DFT results

Calculations on PuHO in P4/nmm with DFT-r2SCAN yield an electron effective mass for density of states calculations of 4.3 mₑ, a N_c at room temperature of 2.2e+20 cm⁻³, an energy of the next same-spin conduction band above the lowest conduction band of 0.16 eV, a hole mass of 2.3 mₑ, a valence-band density-of-states effective mass of 5.5 mₑ and an effective density of states at the valence band edge at room temperature of 3.2e+20 cm⁻³.
Calculations on Ca3Au2Sn3 in Cmcm with DFT-r2SCAN yield a real part of the dielectric function at 633 nm of 4.9 and an absorptive part ε_2 of the complex permittivity for 633 nm light of 21.
With DFT-r2SCAN, we obtain for ZnMn4N3 in P63/mmc a Zn 3d PDOS at E_F (states/eV/Zn atom) of 0.009, a Mn 3d PDOS at E_F (states/eV/Mn atom) of 0.38 and a N 2p PDOS at E_F (states/eV/N atom) of 0.17.
Calculations on PdAu2Bi2 in C2/m with DFT-r2SCAN yield a hyperbolic window width of 0.00 eV and an average imaginary part of the interband relative permittivity (800–2500 nm) of 62.
With r2SCAN+SOC, we obtain for rubidium orthoborate (Rb3BO3) in P2_1/c a r2SCAN band gap with spin-orbit coupling of 3.21 eV.
Calculations on Ca2Rh3Cu in R-3m with DFT-r2SCAN yield an electronic density of states at the Fermi level N(E_F) of 0.65 per eV per atom.
With DFT-r2SCAN, we obtain for CuP2O6 in C2/c a K/G of 1.77, a longitudinal elastic wave velocity (v_l) of 5.41 km s⁻¹, a S-wave velocity V_S of 3.07 km s⁻¹, an average speed of sound of 3.41 km s⁻¹, a Θ_D of 445 K and a minimal lattice thermal conductivity (k_min) of 1.2 W m⁻¹ K⁻¹.
With DFT-r2SCAN, we obtain for K4H3F in Pm-3m a V/N of 21 Å^3/atom.